- C5H6N4O (P21): HSE06 calculated energy band gap 3.2 eV
- MgGa2VO6 (P1): r2SCAN+U electron effective mass 4.50 m0
- Co2RhAl8 (Immm): r2SCAN real part of the dielectric constant at a wavelength of 633 nm 8.0, imaginary relative permittivity (2nk) at 633 nm 17
- FeIrBr6 (P-31c): r2SCAN+U+rVV10 electron occupation of the 3d subshell per iron atom 5.9, occupied Fe 3d band centre relative to the VBM -6.51 eV, electron occupation of the 5d subshell per iridium atom 7.6, occupied Ir 5d band centre relative to the VBM -2.20 eV, electron occupation of the 4p subshell per bromine atom 5.3, occupied Br 4p band centre relative to the VBM -2.84 eV
- CdSc2Se4 (Fd-3m): r2SCAN+rVV10 NN Cd–Se separation 2.62 Å, NN Sc–Se separation 2.70 Å
- C16H14N2O10 (P-1): r2SCAN+rVV10 electron occupation of the 2p subshell per carbon atom 2.5, occupied C 2p band centre relative to the VBM -5.18 eV, electron occupation of the 1s subshell per hydrogen atom 0.5, occupied H 1s band centre relative to the VBM -6.62 eV, electron occupation of the 2p subshell per oxygen atom 4.7, occupied O 2p band centre relative to the VBM -4.27 eV
- LiH4IO6·H2O (P-1): r2SCAN+rVV10 B/G 2.00, longitudinal sound velocity vL 4.37 km s⁻¹, speed of sound (transverse waves) 2.40 km s⁻¹, mean sound speed 2.67 km s⁻¹, Debye temperature 386 K, minimum lattice thermal conductivity κ_min 1.2 W/(m K)
- C2H3CdCl2N3S (P21/c): r2SCAN+rVV10 calculated Eg (direct) 4.01 eV
- Cd2ClF3 (Cmcm): r2SCAN me* along b 0.36 m0, electron effective mass me* along the c direction 0.38 m0, electron effective mass along a 0.47 m0
- ZnCr2TiO6 (R3): HSE06 largest sphere-integrated Cr moment magnitude 2.49 μ_B
- Ca2Au4Al3 (Cmce): r2SCAN (remark: metallic, and in good metals electrons carry most of the heat) B/G 3.20, longitudinal sound velocity vL 3.76 km s⁻¹, speed of sound (transverse waves) 1.76 km s⁻¹, mean sound speed 1.99 km s⁻¹, Debye temperature 220 K, minimum lattice thermal conductivity κ_min 0.56 W/(m K)
- Ba3CaP2Br2 (Cm): r2SCAN+rVV10 c-axis hole effective mass 4.7 m0, mh* (∥ b) 4.8 m0, hole effective mass along a* 27 m0